First-principles data

According to r2SCAN, LiInP$_{2}$O$_{7}$ (space group P2$_{1}$) (remark: signs depend on the cell's orientation) has an electrons' part of the Pockels coefficient (r43) of -0.02 pm/V, an electrons' part of the Pockels coefficient (r63) of -0.10 pm/V, an electrons' part of the Pockels coefficient (r22) of 0.13 pm/V, an electrons' part of the Pockels coefficient (r61) of -0.02 pm/V, an electrons' part of the Pockels coefficient (r32) of -0.02 pm/V and an electrons' part of the Pockels coefficient (r12) of -0.02 pm/V. According to r2SCAN, half-Heusler TaIrGe (remark: signs depend on the cell's orientation) has an electrons' part of the Pockels coefficient (r41) of -0.39 pm/V. According to r2SCAN, Sr$_{2}$As$_{6}$O$_{11}$ (space group P1) (remark: signs depend on the cell's orientation) has an electrons' part of the Pockels coefficient (r23) of -0.53 pm/V, an electrons' part of the Pockels coefficient (r32) of -0.41 pm/V, an electrons' part of the Pockels coefficient (r42) of -0.61 pm/V, an electrons' part of the Pockels coefficient (r33) of -0.18 pm/V, an electrons' part of the Pockels coefficient (r22) of -0.38 pm/V and an electrons' part of the Pockels coefficient (r61) of -0.08 pm/V. According to r2SCAN, Mg$_{3}$BeAl$_{8}$O$_{16}$ (space group P6$_{3}$mc) (remark: signs depend on the cell's orientation) has an electrons' part of the Pockels coefficient (r33) of -0.03 pm/V, an electrons' part of the Pockels coefficient (r13) of 0.00 pm/V and an electrons' part of the Pockels coefficient (r51) of 0.00 pm/V. At the r2SCAN level, LaWN3 (space group R3c) (remark: signs depend on the cell's orientation) shows an electrons' part of the Pockels coefficient (r51) of -1.50 pm/V, an electrons' part of the Pockels coefficient (r33) of -3.01 pm/V, an electrons' part of the Pockels coefficient (r13) of -1.17 pm/V and an electrons' part of the Pockels coefficient (r22) of -0.49 pm/V. At the r2SCAN level, MgHgZn$_{2}$S$_{4}$ (space group I$\bar{4}$2m) (remark: signs depend on the cell's orientation) shows an electrons' part of the Pockels coefficient (r63) of -2.13 pm/V and an electrons' part of the Pockels coefficient (r41) of -2.10 pm/V. At the r2SCAN level, Cs$_{2}$Al$_{2}$Si$_{3}$O$_{10}$ (space group Fdd2) (remark: signs depend on the cell's orientation) shows an electrons' part of the Pockels coefficient (r33) of 0.06 pm/V, an electrons' part of the Pockels coefficient (r23) of 0.10 pm/V, an electrons' part of the Pockels coefficient (r13) of -0.12 pm/V, an electrons' part of the Pockels coefficient (r42) of 0.09 pm/V and an electrons' part of the Pockels coefficient (r51) of -0.12 pm/V.